Computed values

Li2Cd2NAs (R3m), using the Li2Cd2NP cell parameters by GGA-PBEsol -> average nearest-neighbour interatomic distance 2.299 Å, average As-site bond length (8 nearest neighbors) 2.591 Å
SnSi11 (C222), -0.8% biaxial strain in the (001) plane by r²SCAN (remark: doubtful) -> E_strain 1.492 meV atom⁻¹